- GaN, Sb<sub>N</sub> defect, charge +2, spin 1, about C1 symmetry, nucleus: Ga with 3 N at 1.89 to 1.92 Å and 1 Sb at 2.47 Å, 2.47 Å from the atom with the most spin: PBEsol on HSE06 geometries (remark: the ground state is unsure) ⁶⁹Ga nuclear quadrupole coupling eQV_zz/h 39.7 MHz, Voronoi atomic spin population ρ 0.062 electrons